GaN (space group P6_3/mmc, hexagonal) was studied in PET-OMAD-S+D3(BJ) (machine-learned potential), where its energy relative to wurtzite equals 528.6 meV per atom. Within SCAN, AlN (space group P63/mmc) (started as NiAs type) is found to have an energy relative to wurtzite of 332.2 meV per atom.